DFT results

O(2×1)/W(110) with threefold-hollow adsorption at θ_O = 0.5, O atom (in CH3O; bonded to C, and to 3 W of the surface) of the adsorbed product of the step MeOH → OMe* + H* (MeOH dissociates at a bond to H), surface coverage 0.88 nm⁻² by RPBE ΔSCF on r2SCAN+rVV10 geometries (remark: its lab check passed, but had no case like this; the product may have lower forms) => core-level O 1s binding energy (from the Fermi level, calibrated to one measured line) 532.33 eV
hydroxylated ($\bar{1}$11) surface of monoclinic ZrO$_2$ with 4.5 bridging OH groups per nm², O atom (bonded to C, and to Zr of the surface) of intact adsorbed RuCpEt(CO)2, surface coverage 0.75 nm⁻² by r2SCAN ΔSCF on r2SCAN+rVV10 geometries (remark: its lab check passed, but had no case like this) => core-level O 1s binding energy (from the vacuum level of the adsorbate-free surface, calibrated to one measured line) 538.55 eV, core-level O 1s binding-energy shift (relative to the substrate's own line) 3.89 eV, initial-state part of the O 1s shift (relative to the substrate's own line) 3.08 eV, final-state (screening) part of the O 1s shift (relative to the substrate's own line) 0.81 eV
amorphous SiO$_2$ with 4.1 OH groups/nm², surface O atom (bonded to Si, and to Sn of the adsorbate; 0.1 Å above the adsorbate-free surface's top heavy atom; one of 2 alike) beside the adsorbed product of the step O-H* + O-SnCl3* → (O)2SnCl2* + HCl (earlier: SnCl4 binds at O-H and loses Cl as HCl), surface coverage 0.69 nm⁻² by PBEsol ΔSCF on r2SCAN+rVV10 geometries (remark: its lab check passed, but had no case like this; one small patch, and a learned potential made the glass; the surface is metastable, as it has a lower form; the product may have lower forms) => core-level O 1s binding energy (from the vacuum level of the adsorbate-free surface, calibrated to one measured line) 537.64 eV, core-level O 1s binding-energy shift (relative to the substrate's own line) -0.52 eV
bare alpha-Al$_2$O$_3$ (0001), surface O atom (bonded to 3 Al, and to Si of the adsorbate; level with the adsorbate-free surface's top heavy atom; one of 3 alike) beside reacted SiCl2 (split into Si (on O) and 2 × Cl (on Al)), surface coverage 0.73 nm⁻² by PBEsol ΔSCF on r2SCAN+rVV10 geometries (remark: its lab check passed, but had no case like this; other products may be lower) => core-level O 1s binding energy (from the vacuum level of the adsorbate-free surface, calibrated to one measured line) 536.39 eV, core-level O 1s binding-energy shift (relative to the substrate's own line) 0.93 eV
hydroxylated ($\bar{1}$11) face of monoclinic-phase HfO$_2$ bearing 2.3 terminal and 2.3 bridging OH groups per square nanometer, surface O atom (bonded to Hf, and to Si of the adsorbate; accepting an H bond from O; level with the adsorbate-free surface's top heavy atom) beside the adsorbed product of the step O-H* + SiH3(NSi2H6) → O-SiH3* + disilazane, surface coverage 0.76 nm⁻² by PBEsol ΔSCF on r2SCAN+rVV10 geometries (remark: its lab check passed, but had no case like this; the product may have lower forms) => core-level O 1s binding energy (from the vacuum level of the adsorbate-free surface, calibrated to one measured line) 535.46 eV, core-level O 1s binding-energy shift (relative to the substrate's own line) 0.11 eV
hydroxylated anatase TiO2(001), with 4.7 terminal OH per nm², O atom (bonded to H and O; donating an H bond to O) of intact adsorbed H2O2, coverage 0.78 per nm² by PBEsol ΔSCF on r2SCAN+rVV10 geometries (remark: the real surface's full reconstruction is left out; less sure, as electrons probably drifted into a level that the hole pulls down) => core-level O 1s binding energy (from the vacuum level of the adsorbate-free surface, calibrated to one measured line) 539.23 eV, core-level O 1s binding-energy shift (relative to the substrate's own line) 3.54 eV
adsorbate-free Ti(0001), O atom (in C4MoO4; bonded to C) of reacted Mo(CO)6 (split into C4MoO4 (on Ti), C (on Ti), O (on Ti) and CO (on Ti)), surface coverage 0.84 nm⁻² by r2SCAN ΔSCF on r2SCAN+rVV10 geometries (remark: its lab check passed, but had no case like this; other products may be lower; a charge-transfer final state, so the main line may lie higher) => core-level O 1s binding energy (from the Fermi level, calibrated to one measured line) 532.01 eV
amorphous Ta$_2$O$_5$ sandwiched between TiN(001) electrodes with 5.2 additional O atoms/nm², O atom (bonded to 2 Ta at 1.87 to 1.92 Å with an angle of 157°; 3.4 Å from the defect's centre; 5.2 Å into the amorphous Ta2O5 from the electrode's outer plane) at N on O's site (2.0 Å into the amorphous Ta2O5 from the electrode's outer plane) in a stack by LAK ΔSCF on r2SCAN geometries (remark: atoms' shifts narrowly missed their lab check; one small model of the interface; the oxide's binding energies are probably too high) => core-level O 1s binding energy (from the Fermi level, calibrated to one measured line) 530.28 eV